r2SCAN + spin-orbit coupling gives YBiOS2 in P4/nmm a r2SCAN gap with SOC of 0.35 eV.

r2SCAN predicts that LiNbOsGe in F-43m has an energy separation between the two highest valence bands of 0.00 eV.

r2SCAN predicts that AgGa2Al5 in I4/mmm has an average interband ε₂ between 800 and 2500 nm of 103.

r2SCAN shifted to the HSE06 gap gives Li2Dy2HfS6 in C2/m an index of refraction at 589 nm for light polarized perpendicular to the ab-plane of 2.41, a refractive index for 589 nm light polarised parallel to the a-axis of 2.61 and a b-axis refractive index at 589 nm of 2.63.